Q: What does r2SCAN on HSE06 geometries give for Hf on Al's site next to Mg on Al's site in α-Al2O3 in R-3c (charge -1, spin 1/2, about C3 symmetry, nucleus: Al with 6 O at 1.82 to 2.00 Å, 2.9 Å from the atom with the most spin, mean of 3 alike)?
A: The aluminum-27 nuclear quadrupole coupling eQV_zz/h is 3.89 MHz and the Voronoi spin population of the atom is 0.003 electrons.

Q: What does DD-PBE0 on HSE06 geometries give for Ca on Al's site next to Zn on Al's site in wurtzite AlN in P63mc (charge +1, spin 3/2, about Cs symmetry, nucleus: Al with 4 N at 1.86 to 1.90 Å, 1.9 Å from the atom with the most spin, mean of 2 alike, the lower in isotropic coupling's size of 2 such) (remark: a state with opposed spins is lower; the ground state is unsure)?
A: The aluminum-27 nuclear quadrupole coupling eQV_zz/h is 6.59 MHz and the Voronoi spin population of the atom is -0.004 electrons.

Q: What does PBEsol on HSE06 geometries give for a nearest-neighbor Al_Si–La_Hf pair in zircon-type hafnium orthosilicate (charge -1, spin 1/2, about C1 symmetry, nucleus: Al with 4 O at 1.69 to 1.75 Å, part of the defect, 1.75 Å from the atom with the most spin)?
A: The aluminum-27 nuclear quadrupole coupling eQV_zz/h is -10.8 MHz and the Voronoi spin population of the atom is -0.006 electrons.

Q: What does DD-PBE0 on HSE06 geometries give for Al on Zr's site next to Al on Zr's site in monoclinic ZrO2 in P21/c (charge -1, spin 1/2, about C1 symmetry, nucleus: Al with 4 O at 1.84 to 1.88 Å, part of the defect, 2.65 Å from the atom with the most spin) (remark: this charge is never the stable one)?
A: The aluminum-27 nuclear quadrupole coupling eQV_zz/h is 10.1 MHz and the Voronoi spin population of the atom is -0.006 electrons.